Crystal, Case, Theory, Remark, Result
α-cristobalite SiO2(101) surface with a single-silanol density of 4.9 nm⁻², "reaction O-HfCl3* + glycol → O-HfCl2(OCH2CH2OH)* + HCl (co-reactant's ligand exchange; following O-H* + HfCl4 → O-HfCl3* + HCl; the grafted Hf is bonded to one O and one OH of the surface), surface supercell of 1.63 nm²", rev-vdW-DF2//r²SCAN+rVV10, r2SCAN+rVV10 missed its lab check on barriers; a lower path may exist, "activation energy from the adsorbed state 0.72 eV; relative energy of the transition state (zero = separated reactants) -0.73 eV; energy barrier of the reverse surface reaction, from adsorbed products 0.11 eV; overall activation energy, largest rise from any state to a later one, with desorption included 1.04 eV"
"Si(100)-(2×1), with one H on each dimer atom", "reaction MoO2Cl2 → MoOCl2* + O*, 1.18 nm² cell", optB88-vdW//r²SCAN+rVV10, "r2SCAN+rVV10 missed its lab check on barriers; a lower, reacted state exists; a spin crossing wasn't calculated; a structure isn't fully relaxed; the path was followed in a higher electronic state", activation barrier from the adsorbed state 1.13 eV